Calculated properties

Within the RPA on two polymorphs (on PBE's orbitals), α′-AlH3 is found to have a RPA total-energy difference with respect to the other phase (positive if this one is higher) of 9 meV/atom.